Simulation summary

With rev-vdW-DF2, we obtain for CCHCHCHC adsorbed on Si-terminated TaSi2(10-12) a net Bader charge on the adsorbate of -3.41 e, a work function change on adsorption (one adsorbate per 1.53 nm²) of -0.38 eV and a highest harmonic wavenumber of the adsorbate of 3025 cm-1.
With scalar-relativistic r²SCAN, we obtain for an isolated pair of neutral Ca and As atoms (lowest electronic state found, head-on collision, by centre-of-mass energy) (remark: not checked against measurements) a distance of closest approach (at 1000 eV) of 0.530 Å and a distance of closest approach (at 3000 eV) of 0.362 Å.